Computed values

Calculations on Ba6Te2Se3S in C2/m with r2SCAN+rVV10 yield a slope of E_g versus pressure of -55.6 meV/GPa, a calculated band gap volume deformation potential of 2.11 eV, a calculated V(∂E_g^dir/∂V) of 2.06 eV and a bulk modulus (K) of 37.9 GPa. With r2SCAN+rVV10, we obtain for SnS2 in R-3m a mean Bader charge on tin atoms of 1.69 e and a mean Bader charge on sulfur atoms of -0.84 e. With DFT-r2SCAN, we obtain for Sr3Mg4Ga4 in Immm a 400–700 nm absorption cross section per volume of a sphere in water in the small-particle limit of 22 μm²/μm³ and a 700–1350 nm absorption cross section per volume of a sphere in water in the small-particle limit of 6.5 μm²/μm³. Calculations on AgAuTe2 in C2/m with DFT-HSE06 yield a calculated VBM–CBM gap of 0.00 eV. Calculations on Rb6HgS4 in P63mc with r2SCAN+rVV10 yield a m_n* parallel to the (001) plane of 0.36 m_e and an electron effective mass along c of 0.43 m_e. Calculations on LaPd2SnSb in P4/nmm with DFT-r2SCAN yield a 5s orbital population per Sn atom (occupied states) of 1.4, a Sn 5s-band center vs. E_F (occupied states) of -7.74 eV, a 5p orbital population per Sn atom (occupied states) of 2.7, a Sn 5p-band center vs. E_F (occupied states) of -3.16 eV, a 5s orbital population per Sb atom (occupied states) of 1.5 and a Sb 5s-band center vs. E_F (occupied states) of -10.05 eV. Calculations on LaTbOs2P2O2 in P4mm with DFT-r2SCAN (remark: 4f levels left out) yield a calculated VBM–CBM gap of 0.00 eV. Calculations on SrCa3Ag in P21/m with DFT-r2SCAN yield a 4d orbital population per Ag atom (occupied states) of 9.9 and an Ag 4d-band center vs. E_F (occupied states) of -5.17 eV.